DD-PBE0 on HSE06 geometries run on GaP, Pt dopant on a Ga site, charge -2, spin 1/2, about Cs symmetry, nucleus: P with 3 Ga at 2.31 to 2.33 Å and 1 Pt at 2.32 Å, 2.32 Å from the atom with the most spin, mean of 2 alike (remark: the isotropic part lacks core polarization) finished: isotropic hfcc a(³¹P) = 29.6 MHz, anisotropic part of the ³¹P hyperfine tensor, (A∥ − a_iso)/2 = 13.5 MHz